| crystal | symmetry | system | method | density of states N(E) averaged over approximately E_F ± 0.2 eV [states/eV per atom] | Fermi velocity averaged over the Fermi surface [10⁵ m/s] | strain-induced change in total energy [meV per atom] | average in-plane normal stress (+ tensile, − compressive) [GPa] |
|---|---|---|---|---|---|---|---|
| intermetallic V2In | I4/mmm, #139 | under biaxial strain of -3% in the (001) plane, other dimensions fixed | r2SCAN+SOC | 0.592 | 4.008 | 34.89 | -12.62 |